First-principles data

Q: What does HSE give for MoAu5 (P2/m) (biaxial ε∥ = +1.6%, (001) plane)?
A: The net spin moment is 0.00 Bohr magnetons per atom.

Task: estimate the vdW-DF2 result for AuSnCo6In4 (P3m1).
Answer: net spin moment 0.52 Bohr magnetons per atom

Task: estimate the GGA-PBEsol result for Mn2FeCo4Ni5 (Pmm2).
Answer: net spin moment 1.25 Bohr magnetons per atom

Q: What does MS2 give for Fr2CuCl5 (P4/mmm)?
A: The net spin moment is 0.16 Bohr magnetons per atom.

Q: What does HSE give for BaFePtP2 (F222) (ε = -4.5% along [110], all other strain components zero)?
A: The net spin moment is 0.00 Bohr magnetons per atom.

Task: estimate the GGA-PBEsol result for MnPd5As (P4/mmm) (parallel magnetic moments).
Answer: net spin moment 0.63 Bohr magnetons per atom

Task: estimate the optPBE-vdW result for CrMnSb2O8 (Cmmm) (applied [010]–[100] shear of +2.25%).
Answer: net spin moment 0.57 Bohr magnetons per atom

Q: What does HSE give for KNp2Se6 (Immm)?
A: The net spin moment is 0.67 Bohr magnetons per atom.